DFT results

crystal; system; functional; remark; infrared intensity per cell for polarization perpendicular to the surface [km/mol]
amorphous SiO2 slab bearing 4.1 OH per square nanometer of surface; "band of the bend of OH bonded to Si (the higher in wavenumber of 2 such; one mode per cell) at the reacting site after the step O-H* + Si(nPr)(OMe)3 → O-Si(OMe)3* + C3H8, 1.5 nm² cell"; rev-vdW-DF2; "not checked against measurements; one small patch, and a learned potential made the glass; the product may have lower forms"; 28